First-principles data

Calculations on Mg2Co3Zn (space group R-3m) with DFT-r2SCAN yield a Mg-site V_zz of -0.57 ×10²¹ V/m², a quadrupole asymmetry parameter for magnesium of 0.00, a Mg quadrupolar coupling constant C_Q (absolute value) of 2.73 MHz, a highest-frequency Mg NQR line of 0.818 MHz, a Co-site V_zz of -3.24 ×10²¹ V/m² and a quadrupole asymmetry parameter for cobalt of 0.31.
Calculations on La3ScSb5 (space group P63/mcm) with r²SCAN+rVV10 yield an electronic density of states at the Fermi level N(E_F) of 0.27 per eV per atom.
Calculations on příbramite (CuSbSe2) (space group Pnma) with r²SCAN+rVV10 yield an average atomic basin volume of copper from Bader analysis of 14.5 Å³, an average atomic basin volume of antimony from Bader analysis of 24.3 Å³ and an average atomic basin volume of selenium from Bader analysis of 27.6 Å³.
Calculations on CoPt3 (space group Pm-3m) with DFT-r2SCAN yield a mean Bader effective charge Q_B of Co of 0.79 e and a mean Bader effective charge Q_B of Pt of -0.26 e.
With r²SCAN+rVV10, we obtain for K3Sr2NpSe6 (space group C2/m) an average volume per atom of 31 Å³/atom.
With DFT-r2SCAN, we obtain for Yb2BiO2(AsO4) (space group Cmc21) a site-projected magnetic moment of Yb of 0.13 μ_B.
With r²SCAN+rVV10, we obtain for MnSbTe (space group P21/c) a Mn-site V_zz of 0.80 ×10²¹ V/m², a quadrupole asymmetry parameter for manganese of 0.43, a Mn quadrupolar coupling constant C_Q (absolute value) of 6.37 MHz, a highest-frequency Mn NQR line of 1.85 MHz, a Sb-site V_zz of 40.8 ×10²¹ V/m² and a quadrupole asymmetry parameter for antimony of 0.17.
Calculations on Sr2Rh4AgSb3 (space group P-4m2) with DFT-r2SCAN yield a ΔE_f of -0.7 eV/atom.
Calculations on ZnNiGeO4 (space group P4122) with r²SCAN+U yield an energy above the convex hull of 0.0 meV per atom and a density of 6.06 g/cm³.
With DFT-r2SCAN, we obtain for CuAu-ordered InGaP2 (space group P-4m2) a K/μ of 1.76, a longitudinal acoustic velocity of 5.49 km/s, a transverse acoustic velocity of 3.12 km/s, an average sound speed v_avg of 3.47 km/s, a Debye temperature (Θ_D) of 364 K and a minimum lattice thermal conductivity of 0.81 W m-1 K-1.
With DFT-r2SCAN, we obtain for Sr3Sc2In9 (space group Immm) a ΔE_f of -0.5 eV/atom.
Calculations on Na5CeS4 (space group Immm) with r²SCAN+rVV10 yield a computed direct gap E_g^dir of 1.01 eV.